[r2SCAN on HSE06 geometries] baddeleyite (ZrO2), C–Nb defect pair (C_O–Nb_Zr), charge -2, spin 1/2, on the O site with 4 Zr at a mean 2.21 Å, about C1 symmetry, nucleus: C with 1 Nb at 2.02 Å and 3 Zr at 2.15 to 2.21 Å, part of the defect, 2.02 Å from the atom with the most spin (remark: in a test radical the isotropic part was over 25% off the all-electron value): isotropic ¹³C hyperfine coupling a = -13.1 MHz, axial ¹³C hyperfine coupling b (A∥ = a + 2b) = 2.92 MHz
[HSE06] C (space group Fd-3m), substitutional Sc impurity, charge 0, spin 1/2, about Cs symmetry, nucleus: C with 4 C at 1.52 to 1.55 Å, 2.25 Å from the atom with the most spin, mean of 2 alike: isotropic ¹³C hyperfine coupling a = 21.8 MHz, axial ¹³C hyperfine coupling b (A∥ = a + 2b) = 2.87 MHz, net spin on the atom (in its Voronoi cell) = 0.022 electrons, net s spin on the atom (in its PAW sphere) = 0.003 electrons, net p spin on the atom (in its PAW sphere) = 0.013 electrons
[DD-PBE0 on HSE06 geometries] 3C-SiC (space group F-43m), interstitial Si, 3C polytype, charge +2, spin 1, about C3v symmetry, nucleus: C with 4 Si at 1.87 to 1.91 Å, 4.73 Å from the atom with the most spin, mean of 3 alike (remark: the ground state is unsure; the cell is far too small for this state): isotropic ¹³C hyperfine coupling a = 10.2 MHz, axial ¹³C hyperfine coupling b (A∥ = a + 2b) = 0.04 MHz, net spin on the atom (in its Voronoi cell) = 0.006 electrons